Computed values

CsZn4SnSb2 (P4/mmm) was studied in DFT-r2SCAN, where its magnetic moment per atom equals 0.00 μB/atom.